Calculated properties

Task: estimate the r2SCAN shifted to the HSE06 gap result for Ni3K2S4 (Fddd, no. 70).
Answer: calculated absorption threshold measured from the band-gap energy 0.36 eV, E_onset (direct absorption, α = 10/μm) 2.84 eV, linear absorption coefficient (direct transitions, 589 nm) 0.00 per μm and theoretical maximum power conversion efficiency of a 0.5 μm thick solar cell from direct absorption 9.9 %

Q: What does r2SCAN+U shifted to the HSE06 gap give for Ti8NaO13 (P1, no. 1)?
A: The calculated absorption threshold measured from the band-gap energy is 0.01 eV, the E_onset (direct absorption, α = 10/μm) is 2.02 eV, the linear absorption coefficient (direct transitions, 589 nm) is 14 per μm and the theoretical maximum power conversion efficiency of a 0.5 μm thick solar cell from direct absorption is 28.5 %.

Q: What does r2SCAN shifted to the HSE06 gap give for Nb2CuSrO6F (I-4m2, no. 119)?
A: The calculated absorption threshold measured from the band-gap energy is 1.76 eV, the E_onset (direct absorption, α = 10/μm) is 3.31 eV, the linear absorption coefficient (direct transitions, 589 nm) is 0.15 per μm and the theoretical maximum power conversion efficiency of a 0.5 μm thick solar cell from direct absorption is 5.1 %.

Q: What does r2SCAN+U shifted to the HSE06 gap give for Mo2UO8 (Pban, no. 50)?
A: The calculated absorption threshold measured from the band-gap energy is 0.14 eV, the E_onset (direct absorption, α = 10/μm) is 1.39 eV, the linear absorption coefficient (direct transitions, 589 nm) is 24 per μm and the theoretical maximum power conversion efficiency of a 0.5 μm thick solar cell from direct absorption is 29.2 %.

Task: estimate the r2SCAN+rVV10 shifted to the HSE06 gap result for Na3Bi2VSe6 (C2/m).
Answer: calculated absorption threshold measured from the band-gap energy 0.06 eV, E_onset (direct absorption, α = 10/μm) 1.52 eV, linear absorption coefficient (direct transitions, 589 nm) 5.6 per μm and theoretical maximum power conversion efficiency of a 0.5 μm thick solar cell from direct absorption 30.7 %

Task: estimate the r2SCAN+rVV10 shifted to the HSE06 gap result for NaKRbAs (P-3m1, no. 164).
Answer: calculated absorption threshold measured from the band-gap energy 0.23 eV, E_onset (direct absorption, α = 10/μm) 2.03 eV, linear absorption coefficient (direct transitions, 589 nm) 12 per μm and theoretical maximum power conversion efficiency of a 0.5 μm thick solar cell from direct absorption 20.8 %

Q: What does r2SCAN shifted to the HSE06 gap + SOC give for InBi2Na3S6 (C2/m, no. 12)?
A: The calculated absorption threshold measured from the band-gap energy is 0.29 eV, the E_onset (direct absorption, α = 10/μm) is 2.46 eV, the linear absorption coefficient (direct transitions, 589 nm) is 0.00 per μm and the theoretical maximum power conversion efficiency of a 0.5 μm thick solar cell from direct absorption is 15.2 %.

Task: estimate the r2SCAN+rVV10 shifted to the HSE06 gap result for C7H2N4O4 (P21/c).
Answer: calculated absorption threshold measured from the band-gap energy 0.06 eV, E_onset (direct absorption, α = 10/μm) 2.40 eV, linear absorption coefficient (direct transitions, 589 nm) 0.00 per μm and theoretical maximum power conversion efficiency of a 0.5 μm thick solar cell from direct absorption 15.3 %

Task: estimate the r2SCAN+rVV10 shifted to the HSE06 gap result for Cs3AlP2 (P21/c).
Answer: calculated absorption threshold measured from the band-gap energy 0.31 eV, E_onset (direct absorption, α = 10/μm) 2.69 eV, linear absorption coefficient (direct transitions, 589 nm) 0.93 per μm and theoretical maximum power conversion efficiency of a 0.5 μm thick solar cell from direct absorption 17.6 %

Q: What does r2SCAN shifted to the HSE06 gap + SOC give for GaRbPo2 (I4/mcm, no. 140)?
A: The calculated absorption threshold measured from the band-gap energy is 1.05 eV, the E_onset (direct absorption, α = 10/μm) is 1.71 eV, the linear absorption coefficient (direct transitions, 589 nm) is 34 per μm and the theoretical maximum power conversion efficiency of a 0.5 μm thick solar cell from direct absorption is 4.7 %.

Q: What does r2SCAN shifted to the HSE06 gap + SOC give for Fr4PoSe (P4/mmm, no. 123)?
A: The calculated absorption threshold measured from the band-gap energy is 0.33 eV, the E_onset (direct absorption, α = 10/μm) is 2.73 eV, the linear absorption coefficient (direct transitions, 589 nm) is 2.2 per μm and the theoretical maximum power conversion efficiency of a 0.5 μm thick solar cell from direct absorption is 23.2 %.

Task: estimate the r2SCAN+rVV10 shifted to the HSE06 gap result for PuTl2I2Br4 (Immm, no. 71).
Answer: calculated absorption threshold measured from the band-gap energy 0.10 eV, E_onset (direct absorption, α = 10/μm) 3.06 eV, linear absorption coefficient (direct transitions, 589 nm) 5.6 per μm and theoretical maximum power conversion efficiency of a 0.5 μm thick solar cell from direct absorption 25.8 %